Simulation summary

LDA gives H8N2IBr (space group P4mm) a highest Γ-point phonon frequency of the simulation cell of 3047 1/cm and a H4NI–H4NBr mixing energy (P4/nmm endmembers as reference) of 4.991 meV atom⁻¹.

SevenNet-l3i5 (machine-learned potential) gives iron disilicide (space group Fmmm) a highest Γ-point phonon frequency of the simulation cell of 383.7 1/cm.

SevenNet-0 (machine-learned potential) gives Zr2O (space group P-3m1) a highest Γ-point phonon frequency of the simulation cell of 343.0 1/cm.

r²SCAN predicts that Cu2GaAlO4 (space group I-4) has a highest Γ-point phonon frequency of the simulation cell of 740.6 1/cm.